Simulation summary

With HSE06, we obtain for the strontium–carbon complex (Sr(Hf)–C(O)) in ordered Hf₀.₅Zr₀.₅O₂ [Pc, monoclinic] (alloy with ordered site occupancies, energetically preferred defect structure taken separately for each charge) (remark: the supercell may bias an open shell's anisotropy; its two charges lie on unlike sites or axes; a charge isn't stable at this strain; not checked against measurements) an ε(-1/-2) − E_VBM at +2% biaxial (001) strain of 3.557 eV.